DFT results

Task: estimate the r2SCAN result for PtNiMnNb (#47).
Answer: n(Pt 5d) per atom summed over filled states 8.9 and band center ε_5d − EF of occupied Pt states -4.45 eV

Task: estimate the r2SCAN result for Ga2Ru3Fe (#123).
Answer: n(Fe 3d) per atom summed over filled states 6.4, band center ε_3d − EF of occupied Fe states -3.55 eV, n(Ru 4d) per atom summed over filled states 7.5, band center ε_4d − EF of occupied Ru states -2.37 eV, n(Ga 4s) per atom summed over filled states 1.0 and band center ε_4s − EF of occupied Ga states -7.51 eV

Task: estimate the r2SCAN result for CmP5 (P21/m).
Answer: occupation number n_6d per Cm atom 2.0, ε_6d − E_VBM (Cm, occupied states) -3.30 eV, occupation number n_5f per Cm atom 7.1, ε_5f − E_VBM (Cm, occupied states) -3.34 eV, n(P 3p) per atom summed over filled states 3.5 and DOS-weighted average of E − E_VBM over occupied P 3p states -3.91 eV

Task: estimate the r2SCAN result for AgBa3Si2O8 (#12).
Answer: n(O 2p) per atom summed over filled states 5.3 and DOS-weighted average of E − E_VBM over occupied O 2p states -2.16 eV